Within r2SCAN meta-GGA, an O atom (bonded to 2 Ga and 1 Zn; to 1 In, 2 Ga and 1 Zn without the defect; 3.03 Å from the defect) at an O vacancy holding two H (charge +2; as one H on metal and a hydroxyl; the missing O was bonded to 2 In and 1 Zn; nearest metals In at 2.0 Å, In at 2.3 Å, Zn at 2.7 Å, Ga at 3.4 Å and Ga at 3.6 Å) in non-crystalline InGaZnO4 (remark: such values missed their lab check; a learned potential made the glass; the structure isn't a minimum in HSE06) is found to have an electric quadrupole coupling constant C_Q of the O-17 nucleus of 4.69 MHz and an asymmetry parameter of the nuclear quadrupole interaction of 0.86.